Computed values

Q: What does PET-OMat-S (machine-learned potential) give for the (11-20) face of Al2 C2 Mo1 Nb3 (space group P3m1, no. 156) (7.7 Å film)?
A: The E<sub>surf</sub> is 2.44 J m-2.

Task: estimate the HSEsol result for the (110) face of Ir3 Ni1 (space group Pmmm, no. 47) (4.4 Å film) (remark: doubtful: it includes the strain energy of another functional's geometry).
Answer: E<sub>surf</sub> 2.79 J m-2

Q: What does vdW-DF give for the (010) face of Ag2 Pd3 Sn1 (space group Cmmm, no. 65) (6.1 Å film) (remark: doubtful: it includes the strain energy of another functional's geometry)?
A: The E<sub>surf</sub> is 1.02 J m-2.

Task: estimate the HSE12s result for the (100) face of Ca3 In2 Mg2 (space group Immm, no. 71) (9.3 Å film) (remark: doubtful: it includes the strain energy of another functional's geometry).
Answer: E<sub>surf</sub> 0.61 J m-2

Q: What does GAM give for the (001) face of Bi1 Pt1 Sb1 (space group P2<sub>1</sub>3, no. 198) (13.2 Å film) (remark: doubtful: it includes the strain energy of another functional's geometry)?
A: The E<sub>surf</sub> is 0.32 J m-2.

Q: What does OFR2 give for the (10-10) face of Cu2 V1 (space group P6/mmm, no. 191) (10.7 Å film) (remark: doubtful: it includes the strain energy of another functional's geometry)?
A: The E<sub>surf</sub> is 2.58 J m-2.

Task: estimate the HSE06 result for the (110) surface of Cu2SnSSe2 (space group Cmc21) (17.6 Å film) (remark: doubtful: it includes the strain energy of another functional's geometry).
Answer: E<sub>surf</sub> 0.35 J m-2

Q: What does MACE-MPA-0 (machine-learned potential) give for the (101) face of Ca2 La1 Mg3 (space group P4/mmm, no. 123) (11.1 Å film)?
A: The E<sub>surf</sub> is 0.68 J m-2.

Q: What does BEEF-vdW give for the (110) face of Al1 Pd5 Zn4 (space group P4/mmm, no. 123) (4.4 Å film) (remark: doubtful: it includes the strain energy of another functional's geometry)?
A: The E<sub>surf</sub> is 1.12 J m-2.

Q: What does optB88-vdW give for the (001) face of Ca1 O2 (space group Immm, no. 71) (11.4 Å film)?
A: The E<sub>surf</sub> is 0.98 J m-2.

Task: estimate the LDA result for the (010) face of Au1 In4 Ir1 Sr2 (space group Amm2, no. 38) (11.2 Å film) (remark: doubtful: it includes the strain energy of another functional's geometry).
Answer: E<sub>surf</sub> 1.19 J m-2

Q: What does PBEsol give for the (110) face of Al1 Ca2 Sr1 (space group P4/mmm, no. 123) (5.3 Å film)?
A: The E<sub>surf</sub> is 0.54 J m-2.